Simulation summary

compound & case & functional & remark & energy of the bulk counterpart under the same strain above the strain-free bulk P21/c phase [meV per cation] \\
\hline
free-standing Hf$_{0.5}$Zr$_{0.5}$O$_{2}$ slab (parent phase: polar orthorhombic Pca21, orientation: (101), cation layers: 8) & polar axis c, Hf and Zr in alternate planes, at -3% biaxial strain, bare & HSE06 on r²SCAN+rVV10 geometries & not checked against measurements & 144.8 \\